Within DFT (PBE), FeNiB$_{2}$ (Pmn2$_{1}$) (remark: doubtful) is found to have a near-Fermi-level density of states (DOS, window half-width ≈ 0.2 eV) of 0.380 states/eV per atom.
Within rev-vdW-DF2, NiAl3 (R-3m) (-0.75% biaxial strain in the (0001) plane) is found to have a near-Fermi-level density of states (DOS, window half-width ≈ 0.2 eV) of 0.308 states/eV per atom and a Fermi-surface average of v$_{F}$ of 7.238 10⁵ m/s.
MoN (P6$_{3}$/mmc) was studied in r2SCAN meta-GGA, where its near-Fermi-level density of states (DOS, window half-width ≈ 0.2 eV) equals 0.374 states/eV per atom.
Within r2SCAN+rVV10, FeCoNi$_{2}$ (R3m) is found to have a near-Fermi-level density of states (DOS, window half-width ≈ 0.2 eV) of 0.910 states/eV per atom, a spin polarisation of the electronic states near the Fermi level of -69.25 % and a maximum spin magnetic moment on a single atom of 3.071 μB.